With r2SCAN+rVV10, we obtain for rhombohedral SnSi5C6 (R3, #146) (uniaxial ε_[0001] = -3%, ε⊥ = 0) (remark: doubtful) a conduction-band effective mass of 0.37 m_e.

Calculations on Rb2SeCl4Br2 (I4/mmm) with GGA-PBEsol yield a conduction-band effective mass of 0.45 m_e.

With rVV10, we obtain for tetragonal germanium tetrabromide (GeBr4) (I-42m, #121) (under 6 GPa) a conduction-band effective mass of 0.58 m_e.

With r²SCAN, we obtain for hexagonal CuAgCa2As2 (P-6m2, #187) (remark: doubtful: the gap is so narrow that the bands may be inverted) a conduction-band effective mass of 0.35 m_e.

With LDA, we obtain for tetragonal AlAgSiO4 (I-4, #82) a conduction-band effective mass of 0.44 m_e.

Calculations on tetragonal CuSrSeF (P4/nmm, #129) ((001) biaxial strain, ε = +0.75%) with r²SCAN yield a conduction-band effective mass of 0.28 m_e.

With r²SCAN, we obtain for tetragonal ordered Cd0.8Zn0.2Se (I-4, #82) (-3.6% biaxial (001) strain at constant perpendicular cell length) a conduction-band effective mass of 0.11 m_e.

Calculations on Li2SrGeS3Se (Cm) with WC yield a conduction-band effective mass of 0.40 m_e.

With HSE, we obtain for B3 beryllium telluride ((111) biaxial strain, ε = -0.8%) a conduction-band effective mass of 0.34 m_e.

With r²SCAN, we obtain for rhombohedral ordered Ga0.5Al0.5As0.75Sb0.25 (R3m, #160) a conduction-band effective mass of 0.06 m_e.

With HSE, we obtain for tetragonal Pb4MgSSe4 (I4/m, #87) (+1% biaxial (001) strain at constant perpendicular cell length) a conduction-band effective mass of 0.21 m_e.

Calculations on Sr3Al2O6 (I4/mmm) (-2.4% biaxial strain in the (100) plane) with MS0 yield a conduction-band effective mass of 0.63 m_e.